Compound	Symmetry	Theory	Remark	Average v<sub>F</sub> [10⁵ m/s]
Hf2RuZn	P4/mmm	HSEsol	doubtful	5.228
DyAg₂In	Fm3̄m	PBEsol+D3(BJ)+U	-	1.408
cubic YbPb<sub>3</sub>	Pm-3m	DFT-PBEsol	doubtful	4.585
tetragonal Sr<sub>2</sub>MgAg	P4/mmm	DFT-HSE06	doubtful	4.588
tetragonal La<sub>2</sub>PdGa	P4/mmm	DFT-HSE06	-	4.958
Pd2AsTe	P-6m2	DFT-r2SCAN	doubtful	5.968